Calculated properties

Task: estimate the rev-vdW-DF2//r2SCAN+rVV10 result for the reaction Ru(EtCp)2 → C14H17Ru* + H* (by C-H scission, on the surface's metal atoms; Ru(EtCp)2 = bis(ethylcyclopentadienyl)ruthenium) at a full inhibitor layer of aniline (bound by aniline → C6H6N* + ½ H2; 3.5 per nm²) on W(110)-(2×1)-O (0.5 ML, threefold hollow sites) (cell footprint 1.70 nm²) (remark: not checked against measurements; an unconfirmed saddle; the inhibitors move aside, over an unknown barrier).
Answer: ΔE‡ relative to the separated reactants 2.14 eV, activation barrier relative to the adsorbed state 2.59 eV and increase in TS energy caused by the inhibitor, relative to the uninhibited surface, each at its best site 2.39 eV

Task: estimate the HSE06-D3(BJ)//r2SCAN+rVV10 result for the reaction O-[C6H11]* + MoO2Cl2 → O-MoOCl2(O[C6H11])* at a full inhibitor layer of 3-hexyne (bound by hexyne + H* → C6H11*; 2.5 per nm²), less one molecule per cell, on amorphous HfO2 with 6.7 OH/nm² (cell footprint 1.19 nm²) (remark: not checked against measurements; from a constrained structure, not a true saddle; one patch of a glass that a learned potential made).
Answer: ΔE‡ relative to the separated reactants 0.73 eV and activation barrier relative to the adsorbed state 1.77 eV

Task: estimate the rev-vdW-DF2//r2SCAN+rVV10 result for the reaction HfCl4 → HfCl3* + Cl* at a full inhibitor layer of butanethiol (bound by BuSH → C4H9S* + ½ H2; 5.7 per nm²), less one molecule per cell, on 0.25 ML O(hcp)/Ru(0001) in the (2×2) phase (cell footprint 1.76 nm²) (remark: not checked against measurements; from a constrained structure, not a true saddle; the inhibitors move aside, over an unknown barrier; the reference layer relaxed to a lower form; the top may be a constrained point on the way into the layer).
Answer: ΔE‡ relative to the separated reactants 0.54 eV and increase in TS energy caused by the inhibitor, relative to the uninhibited surface, each at its best site 2.44 eV

Q: What does optB88-vdW//r2SCAN+rVV10 give for the reaction HfCp(NMe2)3 → C11H22HfN3* + H* (by C-H scission; HfCp(NMe2)3 = (cyclopentadienyl)tris(dimethylamido)hafnium) at a full inhibitor layer of thiophene (bound by thiophene → C4H3S* + ½ H2; 4.7 per nm²), less one molecule per cell, on bare Cu(111) surface (cell footprint 1.48 nm²) (remark: not checked against measurements)?
A: The ΔE‡ relative to the separated reactants is 0.03 eV, the activation barrier relative to the adsorbed state is 0.95 eV and the increase in TS energy caused by the inhibitor, relative to the uninhibited surface, each at its best site is 0.57 eV.

Q: What does RPBE//r2SCAN+rVV10 give for the reaction O-H* + Mo(C6H6)2 → O-Mo(C6H6)(C6H6·H)* on TiN(111), with a full layer of O in the places of the next N, and H on one O in three (0.93 nm² cell) (remark: r2SCAN+rVV10 missed its lab check on barriers; a lower path may exist; a structure isn't fully relaxed; the path was followed in a higher electronic state)?
A: The ΔE‡ relative to the separated reactants is 2.51 eV.

Q: What does r2SCAN+rVV10 give for the reaction O-H* + SiH2I2 → O-SiH2I* + HI at a full inhibitor layer of (dimethylamino)trimethylsilane (bound by SiMe3(NMe2) + H* → SiC3H9* + C2H7N; 2.8 per nm²) on amorphous SiO2 with 4.1 OH/nm² (cell footprint 1.45 nm²) (remark: not checked against measurements; one patch of a glass that a learned potential made; the slab has a lower form)?
A: The ΔE‡ relative to the separated reactants is 1.14 eV, the activation barrier relative to the adsorbed state is 1.56 eV, the increase in TS energy caused by the inhibitor, relative to the uninhibited surface, each at its best site is 0.97 eV, the reaction energy from the separated reactants to the adsorbed products is -0.34 eV and the reaction energy between isolated reactants and isolated products is -0.09 eV.